compound; space group; case; theory; average DOS within approximately ±0.4 eV of the Fermi level [states/eV per atom]; spin polarization near E_F [%]; M_tot per cell [μB]; largest local magnetic moment (spin contribution) [μB]
Pt5Au; P4/mmm; Ni substituting for Pt (site 3 of 3), 1 in 20; DFT (PBEsol); 1.322; -7.16; 1.857; 0.784